First-principles data

r2SCAN+rVV10 run on monoclinic ZnAl₂SiP₄ [Pc, monoclinic] finished: volume per atom = 19.6 Å³ per atom
r2SCAN+rVV10 run on SrAu2 [P6/mmm] finished: volumetric mass density = 10.74 g/cm³, energy relative to competing phases = 10 meV per atom, cohesive energy (E_coh) = 3.93 eV per atom, N(E_F) = 0.29 per eV per atom